DFT results

| Compound | Space group | Case | Functional | Result |
|---|---|---|---|---|
| CNNbTi | C2/m | - | HSE06 | electronic density of states near the Fermi level (within about 0.4 eV) 0.298 states/eV per atom |
| YSc3Pt4Ag4 | Cm | - | HSE06 | electronic density of states near the Fermi level (within about 0.4 eV) 0.414 states/eV per atom; mixing energy relative to YPtAg and ScPtAg in the Cmcm structure 11.52 meV/atom |
| BaGa2Ge2 | I4/mmm | (100) surface, 4.5 Å slab | HSE12s | electronic density of states near the Fermi level (within about 0.2 eV) 0.215 states/eV per atom |
| InGa5Sb6 | P3m1 | neutral Ga vacancy (site 5 of 5), 36-atom cell | PBE0 | calculated energy separation between the highest filled and lowest empty states 0.000 eV; net spin magnetization integrated over the cell 1 μ_B; highest spin magnetic moment among all atomic sites 0.180 μ_B |